Compound & Symmetry & Case & Method & Result \\
\hline
tetragonal CrTaO₄ (chromium tantalate) & I4₁md, tetragonal & under biaxial strain of +0.8% in the (110) plane & DFT (PBEsol) & lattice constant a 6.570 Å; lattice constant c 6.017 Å; density 7.595 g/cm³; mean distance to the nearest neighbour 1.948 Å; shortest distance from Ta to its first shell of neighbours 1.930 Å; longest distance from Ta to its first shell of neighbours 2.037 Å \\
monoclinic Te (tellurium) & C2/m, monoclinic & - & DFT (PBEsol) & density of states within about 0.4 eV of the Fermi level 0.550 states/eV per atom; energy relative to the P3221 structure 21.53 meV/atom \\